First-principles data

According to WC, cubic ordered BaTe₀.₂₅Se₀.₇₅ [#229] has a hole effective mass (harmonic mean over directions) of 0.296 m₀.
According to EAM (force field), Au3Ag4 [C2/m] has a G_Hill of 19.04 GPa, an aggregate Young's modulus Y (VRH) of 54.15 GPa, a Poisson's ratio from the Hill-averaged bulk and shear moduli of 0.422, an aggregate compressional wave velocity V_P of 3.177 km s⁻¹, a polycrystalline transverse sound velocity of 1.167 km s⁻¹ and an elastic-constant Debye temperature T_D of 152.4 K.
According to HSE06, KFeMo2O8 [P-3m1] has a calculated largest spacing between adjacent energy levels near the Fermi level of 3.593 eV, a calculated electronic gap between occupied and empty levels of 3.593 eV and a largest on-site spin moment of 4.209 Bohr magnetons.
At the r2SCAN+D3(BJ) level, a gold dopant on a silicon site in trigonal TaSi₂ [#153] (1 out of 18) shows a substitutional energy of 1.7 eV.
At the PBEsol level, hexagonal HfAgZn [#189] shows a DOS near E_F (about ±0.4 eV) of 0.533 states/eV per atom.
According to r2SCAN+rVV10, a neutral Mn vacancy in MnFe2Ni [P-6m2] (36-atom cell) (remark: doubtful) has a net magnetic moment of the simulation cell (spin only) of 85.62 Bohr magnetons.
According to HISS, the monoclinic Pb₆Se₅Te(010) surface [#12] (thickness t = 19.6 Å) (remark: doubtful: it includes the strain energy of another functional's geometry) has a specific surface energy of 0.4 J m⁻².
At the r2SCAN level, the tetragonal LiPdH(110) surface [#123] (thickness t = 15.6 Å) shows a specific surface energy of 1.0 J m⁻².
According to r2SCAN, a neutral iron-site vacancy in tetragonal Hf₂FeIr₂CuGa₂ [#115] (32 atoms/cell) has an average nearest-neighbor outward relaxation at the defect site of -0.044 Å and a max. displacement of host atoms of 0.100 Å.
According to PBEsol, the cubic CrRh₃(311) surface [#221] (thickness t = 6.8 Å) has a DOS near E_F (about ±0.2 eV) of 1.344 states/eV per atom, a near-E_F spin polarization of 24.00 % and a largest on-site spin moment of 2.709 Bohr magnetons.
According to HSE06, RbMgRhCl6 [P312] (remark: doubtful) has an effective mass of electrons of 5.43 m₀.
According to WC, a (10-10) film of Mo2GaC (about 8 Å thick) has a DOS near E_F (about ±0.2 eV) of 0.820 states/eV per atom.
According to r2SCAN+D3(BJ)-ATM, a neutral hafnium-site vacancy (4-fold site) in tetragonal ScHf₂NbO₈ [#82] (24 atoms/cell) has a net magnetic moment of the simulation cell (spin only) of 4 Bohr magnetons and a largest on-site spin moment of 0.792 Bohr magnetons.
According to PBEsol, the (10-11) surface of Zr3O2 [R-3c] (13.8 Å film) has a DOS near E_F (about ±0.2 eV) of 0.490 states/eV per atom.
At the r2SCAN level, the rhombohedral Pb₃CdSnS₅(112̄0) surface [#160] (thickness t = 4.1 Å) shows a calculated minimum direct band gap of 2.139 eV.
At the HSE06 level, neutral interstitial hydrogen in hexagonal La₇Ir₃ [#186] (40 atoms/cell) shows a DOS near E_F (about ±0.4 eV) of 0.836 states/eV per atom.